r²SCAN+D4 run on CdSb2I2 in R-3m finished: ΔEf = -0.39 eV per atom